Simulation summary

Calculations on monoclinic ordered PbCd₂Se₁.₅Te₁.₅ (Cm, #8) (at 3 GPa) with GGA-PBEsol yield an orientationally averaged effective hole mass (harmonic average) of 0.612 m0.